Calculated properties

| crystal | symmetry | system | functional | volume [Å³/atom] |
|---|---|---|---|---|
| InGeAsS | P3m1 | - | DFT (LDA) | 23 |
| Ti$_3$InC$_2$ MAX phase | - | - | hybrid DFT (HSE06) | 13 |
| GaAlPBi | Pmm2 | - | PET-OMAD-S (machine-learned potential) | 25 |
| LaCuPb | P6$_3$mc | - | DFT-PBEsol | 24 |
| HfCu$_2$ | P6/mmm | (0001) in-plane biaxial strain of +0.75% | DFT (r2SCAN) | 15 |
| SrCaBr2 | R-3m | - | DFT-PBEsol | 38 |
| NbZrTa$_2$Si$_2$ | I4mm | - | DFT (r2SCAN) | 17 |
| Ba$_2$InGaO$_5$ | Ima2 | - | SevenNet-0 (machine-learned potential) | 16 |